Calculated properties

Calculations on the Ca6O8V(110) surface [Fm-3m, cubic] with r²SCAN yield a surface energy of 1.5 J/m2.
With r²SCAN, we obtain for the C2GaNb4(023) surface [Cmcm, orthorhombic] a surface energy of 2.4 J/m2.